DFT results

Q: What does rev-vdW-DF2 give for Si2H6 adsorbed on Si-terminated tetragonal MoSi2(112) precovered with 2.4 (CH3)3CN per nm² (1.65 nm² cell) (remark: this method missed its lab check on clean surfaces; the clean surface's cell may differ in width)?
A: The adsorption energy difference from the bare surface (positive if weaker) is 0.05 eV.

Task: estimate the ωB97M-V/SMD//B3LYP-D4 with no outer waters and a literature proton hydration energy result for the loss of H⁺ and 2 H₂O from [Cd(C₃H₂O₄)(H₂O)₆] to form [Cd(C₃H₂O₄)(OH)(H₂O)₃]⁻ in water (ligand, in any protonation state: malonate) (remark: this method missed its lab check; the method's mean absolute error on like measurements is 4.1 log units).
Answer: negative base-10 logarithm of the acid dissociation constant at 25 °C 9.1 and standard Gibbs energy of reaction (Δ_rG°) at 25 °C 51.7 kJ/mol

Task: estimate the PBEsol ΔSCF on r²SCAN+rVV10 geometries result for an N atom (bonded to H, C and Si, and to Si of the surface) of intact adsorbed SiH2(NHtBu)2 on bare Pnma-NiSi(010) (shortest cell edge along b) (surface coverage 0.44 nm⁻²) (remark: not checked against measurements; the thin slab distorts; the surface is metastable, as it has a lower form).
Answer: core-level N 1s binding-energy shift (relative to N bonded to H, C and Si in gaseous SiH2(NHtBu)2, after adding the adsorbate-free surface's work function) 0.53 eV

Task: estimate the HSE06 ΔSCF on r²SCAN geometries result for an O atom (neighbours Ga at 1.94 Å (which has 4 O), Zn at 2.06 Å (4 O), In at 2.20 Å (5 O), In at 2.40 Å (5 O); 2.63 Å from the defect) at an O vacancy (charge +2; the missing O was bonded to 3 In; nearest metals In at 2.2 Å, In at 2.5 Å, In at 3.1 Å, Ga at 3.5 Å and In at 3.5 Å) in amorphous phase of In-Ga-Zn-O with 3:1:1 cation stoichiometry (remark: not checked against measurements; a learned potential made the glass; without the cell's charged background, about 0.2 eV higher per unit of positive charge).
Answer: core-electron binding energy shift ΔCEBE of O 1s from the O mean in the defect-free film 0.65 eV